compound & symmetry & functional & N adsorption energy (RPBE) [eV] \\
\hline
Ce₂CoGe(001) surface & #59 & RPBE & -0.67 \\